DFT results

According to r2SCAN meta-GGA, tetragonal Y₂Ni₂Ga₇Ge (space group #107) has a maximum ρλ over the transport axes of 74.1 ×10⁻¹⁶ Ω m². According to r2SCAN meta-GGA, orthorhombic Y₂Cu₃Zn₄ (space group #69) has a maximum ρλ over the transport axes of 22.7 ×10⁻¹⁶ Ω m².